According to PBEsol, BaMg4Pb2Si (P4/mmm) has an atomic volume of 26.7 Å3/atom.